| formula | symmetry | case | functional | remark | electronic DOS in a window of about ±0.4 eV centered on the Fermi energy [states/eV per atom] |
|---|---|---|---|---|---|
| Ta₄CuTe₄Se₄ | I4̄m2 | Ru_Ta, sublattice concentration 1/8 | HSE06 | doubtful: the cell isn't fully relaxed | 0.314 |
| Y2IrPt3Al4 | P-4m2 | neutral Pt-on-Ir antisite, 40-atom cell | PBEsol | - | 0.548 |
| YZr₂N₃ | P3̄m1 | Hf_Zr, sublattice concentration 1/8 | r2SCAN+SOC | - | 0.276 |
| PdAuSn₄ | P4/mmm | - | r2SCAN+D3(BJ) | - | 0.394 |